Computed values

1. HfN (Fm-3m), He_i diffusion, highest saddle point along the three-dimensional migration path, He adjacent to 2 Hf and 2 N: r²SCAN vibrational quantum of He for the lower of two modes orthogonal to the reaction coordinate (rigid host) 119 meV, higher vibrational energy ħω of He perpendicular to the migration path (host atoms fixed) 130 meV
2. Al3Ru2 (I4/mmm), He_i diffusion, highest saddle point along the three-dimensional migration path, He adjacent to 2 Ru and 2 Al: r²SCAN vibrational quantum of He for the lower of two modes orthogonal to the reaction coordinate (rigid host) 50 meV, higher vibrational energy ħω of He perpendicular to the migration path (host atoms fixed) 113 meV